Compound  Symmetry  Functional  Remark  Formation enthalpy [eV/atom]
rhombohedral Al3Au2In2Sb7  R3m  DFT-PBEsol  -  0.00
rhombohedral SnGa2MgO6  R3  DFT-HSE06  doubtful: it includes the strain energy of another functional's geometry  -2.06
orthorhombic RhIr2Nb  Cmcm  DFT-r2SCAN  doubtful: it includes the strain energy of another functional's geometry  -0.65
trigonal Zr3HfP4  P3m1  DFT-PBEsol  -  -1.47
orthorhombic VHf2Si2Ge  Cmmm  r²SCAN+SOC  -  -0.33
tetragonal Hf3Y4  I4/mmm  PET-OMat-S (machine-learned potential)  -  0.13
monoclinic Fe2Se3O12  P21/c  DFT-PBEsol  not the ground state  -0.79
cubic Pb2Bi2O7  Fd-3m  DFT-HSE06  -  -0.96
trigonal Al5InN5Sb  P3m1  mBEEF  doubtful: it includes the strain energy of another functional's geometry  -1.26
tetragonal Fe2LaSrO5  P4/mmm  DFT-HSE06  doubtful: it includes the strain energy of another functional's geometry  -2.43
La3GeS2  C2/c  MACE-MPA-0 (machine-learned potential)  -  -1.77
triclinic Cd4Rb3CsO2Se4  P1  SevenNet-l3i5 (machine-learned potential)  -  -1.00
tetragonal Al3ZnPt4Y2  P-4m2  SCAN  doubtful: it includes the strain energy of another functional's geometry  -1.31
Ta4Ru5  I4/mmm  MS-PBEl  doubtful: it includes the strain energy of another functional's geometry  -0.27
orthorhombic RuTi3  Immm  DFT-PBEsol  -  -0.41
monoclinic Ni4Fe3Hf2  C2/m  DFT-r2SCAN  doubtful: it includes the strain energy of another functional's geometry  -0.27